crystal & symmetry & case & theory & result \\
\hline
TaSi4C5 & R3m, no. 160 & - & GFN1-xTB (tight binding) & N(E) within ~0.2 eV of EF 0.320 states/eV per atom; shear modulus (VRH average) 96.51 GPa; VRH-averaged elastic modulus E 246.5 GPa; elastic constant C11 339.9 GPa; elastic constant C12 121.4 GPa; elastic constant C13 88.85 GPa \\
NbSe2 & - & 2D form & WC & N(E) within ~0.2 eV of EF 0.862 states/eV per atom \\
C40 VSi2 & - & +1% biaxial strain parallel to (0001) & PBE & N(E) within ~0.2 eV of EF 0.573 states/eV per atom \\
CdIn2GeO6 & P-6m2, no. 187 & - & r2SCAN+D3(BJ) & N(E) within ~0.2 eV of EF 0.083 states/eV per atom \\